Calculated properties

## TaVB4(11-24) surface (P6/mmm, #191)
r2SCAN+rVV10 results
γ_surf: 2.47 J m⁻²

## La3VO6 (Cmc21)
r2SCAN results
lowest Γ-point optical vibrational wavenumber: 64 cm⁻¹